First-principles data

We ran PBE on Ba2VRuO6 (space group P4/mmm, No. 123) (+3.6% shear strain between [100] and [001]) (remark: doubtful) and found that its magnetic moment is 0.15 Bohr magnetons per atom. We ran r²SCAN on Ba2RuSnO6 (space group P4/mmm) (+1% biaxial strain in the (001) plane) (remark: doubtful) and found that its magnetic moment is 0.21 Bohr magnetons per atom. We ran SevenNet-0 (machine-learned potential) on BaSrRu2O6 (space group Amm2, No. 38) (+3% shear strain between [001] and [010]) and found that its strain energy is 1.801 meV/atom and its shear stress is 1.464 GPa. Experimentally, Au (fcc, Fm-3m) has a Poisson's ratio of 0.42, a transverse speed of sound of 1190 m/s and a Debye temperature of 170 K (298 K). Experimentally, Au (phase not stated) has a longitudinal speed of sound of 3.24 km/s (hard drawn, isotropic). We ran PET-OMat-S (machine-learned potential) on 2H-Au and found that its C44 is 14.93 GPa, its Poisson's ratio (Voigt–Reuss–Hill average) is 0.453, its vL (polycrystal) is 2.861 km s⁻¹, its polycrystalline transverse sound velocity is 0.840 km s⁻¹ and its θD from elastic constants is 108.8 K.